DFT results

amorphous indium zinc oxide with an atomic In:Zn ratio of 1:3, O atom (neighbours Zn at 1.96 Å (which has 4 O), Zn at 1.97 Å (3 O), Zn at 2.06 Å (5 O), In at 2.18 Å (4 O); 2.49 Å from the defect) at an O vacancy holding one H (charge -1; as H on metal; the missing O was bonded to 1 In and 3 Zn; nearest metals In at 1.7 Å, Zn at 1.9 Å, Zn at 2.0 Å, Zn at 2.2 Å and Zn at 3.1 Å) / LAK on r2SCAN geometries (remark: such values missed their lab check; a learned potential made the glass; it may ionize in a larger cell; metals trap two of the electrons, and in HSE06 such forms are almost never as stable as charge +1) / C_Q(¹⁷O) 2.75 MHz / quadrupolar asymmetry parameter ηQ 0.65
amorphous gallium zinc oxide with an atomic Ga:Zn ratio of 5:1, O atom (bonded to 2 Ga and 1 Zn at 1.82 to 1.91 Å), pristine structure from quench run 5 / HSE06 on r2SCAN geometries (remark: such values missed their lab check; a learned potential made the glass) / C_Q(¹⁷O) 5.60 MHz